{"formula": "(001) CrB-type ScSi surface", "case": "12.7 Å thick film", "xc": "PBEsol", "mean nearest-neighbour (NN) spacing [Å]": 2.567, "vertical distance between the film's topmost and bottommost nuclei [Å]": 11.19, "shortest interatomic distance [Å]": 2.362}
{"formula": "Mn", "sg": "Fm-3m", "case": "(110) surface, 8.7 Å film", "xc": "PBE", "remark": "doubtful", "mean nearest-neighbour (NN) spacing [Å]": 2.318, "vertical distance between the film's topmost and bottommost nuclei [Å]": 7.070, "shortest interatomic distance [Å]": 2.254}
{"formula": "TaWMo", "sg": "Fmm2", "case": "(010) surface, 11.3 Å film", "xc": "PBEsol", "mean nearest-neighbour (NN) spacing [Å]": 2.705, "vertical distance between the film's topmost and bottommost nuclei [Å]": 9.149, "shortest interatomic distance [Å]": 2.668}
{"formula": "(110) AlCu₂Ag₂ surface", "sg": "I4mm", "case": "4.2 Å thick film", "xc": "PBEsol", "mean nearest-neighbour (NN) spacing [Å]": 2.513, "vertical distance between the film's topmost and bottommost nuclei [Å]": 2.424, "shortest interatomic distance [Å]": 2.436}